{"formula": "the reaction PH* → H* + P* on Si-terminated NiSi2(111)", "xc": "rev-vdW-DF2", "remark": "this method missed its lab check", "activation energy from the adsorbed reactant [eV]": 0.16}
{"formula": "CHCCHC(C)CHC* → CCHC(C)CHC* + CH* on Ru(10-11)", "xc": "optB88-vdW//rev-vdW-DF2", "remark": "the same calculation in rev-vdW-DF2 missed its lab check", "activation energy from the adsorbed reactant [eV]": 0.65}